First-principles data

We ran DFT-r2SCAN on orthorhombic Zr₃MoN₆ in No. 36 and found that its volume per atom is 12.4 Å³ per atom.